According to r²SCAN, a B-on-Ga substitution complexed with an As monovacancy in zinc-blende GaAs (F-43m, cubic) (charge +1, Cs symmetry, local vibrational mode: the highest of 3) has a Δω_harm (¹¹B→¹⁰B at defect B) of 27.7 cm-1.
At the r²SCAN level, a Ge-on-Zr substitution complexed with a Si-on-Zr substitution in monoclinic ZrO2 (P21/c, monoclinic) (charge -2, C1 symmetry, local vibrational mode: the 2nd highest of 3) (remark: its lab check passed, but had no case like this; the structure may be metastable in r2SCAN) shows a change in harmonic wavenumber when the defect's silicon-28 atom is replaced by silicon-30 of -9.3 cm-1.
According to r²SCAN, a S-on-O substitution complexed with a Zn monovacancy in wurtzite ZnO (charge 0, Cs symmetry, local vibrational mode: the 4th highest of 4 found about its light atoms, in a phonon gap) (remark: its lab check passed, but had no case like this) has a harmonic isotope shift for ³²S → ³⁴S at the S atom of the defect of -4.2 cm-1.
At the r²SCAN level, a substitutional Be impurity complexed with a H interstitial defect in C (Fd-3m, cubic) (charge 0, Cs symmetry, local vibrational mode: the highest of 3, an asymmetric C-H-Be stretch) (remark: may depend on the cell's size and k-points) shows a deuterium isotopic shift Δν in the harmonic approximation (D substituted for the defect H) of -782.5 cm-1, a harmonic H/D frequency ratio with the defect's H replaced by D of 1.366 and a Δν_harm (¹²C→¹³C, one C at 1.10 Å from defect H) of -4.5 cm-1.
According to r²SCAN, a B-on-Ga substitution complexed with a Sc-on-Ga substitution in wurtzite GaN (charge 0, Cs symmetry, local vibrational mode: the 6th highest of 6, mainly a stretch of N-B, in a phonon gap) (remark: its lab check passed, but had no case like this) has a Δω_harm (¹¹B→¹⁰B at defect B) of 10.4 cm-1.
At the r²SCAN level, a N-on-P substitution complexed with a H interstitial defect in cubic GaP (charge -1, C2v symmetry, local vibrational mode: the 2nd highest of 6) (remark: the cell may be too small) shows a deuterium isotopic shift Δν in the harmonic approximation (D substituted for the defect H) of -327.4 cm-1, a harmonic H/D frequency ratio with the defect's H replaced by D of 1.385 and a harmonic wavenumber shift Δν for ¹⁵N-for-¹⁴N substitution at the defect's nitrogen atom of -1.1 cm-1.
According to r²SCAN, a C-on-O substitution complexed with an Y-on-Zr substitution in ordered Hf0.5Zr0.5O2 (Pc, monoclinic) (polar orthorhombic phase, Hf and Zr in alternate (001) planes, charge +1, at a 3-fold site of O, C1 symmetry, local vibrational mode: the only one) (remark: its lab check passed, but had no case like this) has a harmonic isotopic shift Δν relative to ¹²C on ¹³C labeling of the defect's C atom of -26.0 cm-1.
According to r²SCAN, a substitutional Ga impurity complexed with an O interstitial defect in diamond-cubic Ge (Fd-3m, cubic) (at the measured lattice, charge -1, C1 but nearly Cs symmetry, local vibrational mode: the highest of 2, an asymmetric Ge-O-Ge stretch) has an isotopic shift in harmonic frequency when the defect's ¹⁶O is replaced by ¹⁸O of -43.0 cm-1.
According to r²SCAN, C on N's site in wurtzite AlN (P63mc) (charge +4, Cs symmetry, local vibrational mode: the only one, mainly a stretch of N-C) has a harmonic isotopic shift Δν relative to ¹²C on ¹³C labeling of the defect's C atom of -30.9 cm-1 and a ν_harm(¹⁵N) − ν_harm(¹⁴N) for substitution of one N at a distance of 1.29 Å from the defect C of -20.8 cm-1.
According to r²SCAN, a N-on-O substitution complexed with a Si-on-Y substitution in cubic Y2O3 (charge +3, C1 symmetry, local vibrational mode: the highest of 5, mainly a stretch of O-N) (remark: its lab check passed, but had no case like this) has a harmonic wavenumber shift Δν for ¹⁵N-for-¹⁴N substitution at the defect's nitrogen atom of -16.9 cm-1 and a harmonic isotopic shift on replacing ¹⁶O with ¹⁸O at a site 1.40 Å from the defect's N of -25.1 cm-1.
At the r²SCAN level, an Al-on-Ge substitution complexed with a Si-on-Ge substitution in alpha-quartz GeO2 (P3121, trigonal) (charge -1, C1 symmetry, local vibrational mode: the 2nd highest of 11, mostly of atoms other than the defect's Si and Al) (remark: its lab check passed, but had no case like this; may lie within the host's longitudinal optical band) shows a change in harmonic wavenumber when the defect's silicon-28 atom is replaced by silicon-30 of -1.7 cm-1.
According to r²SCAN, interstitial H next to interstitial H in zinc-blende ZnSe (F-43m) (charge 0, D2d symmetry, local vibrational mode: the highest of 3, mainly a stretch of H-H) has a harmonic isotopic wavenumber shift for H → D substitution at both H sites of the defect of -1241.9 cm-1 and a harmonic isotopic frequency ratio ω_H/ω_D (D substituted at both H sites of the defect) of 1.414.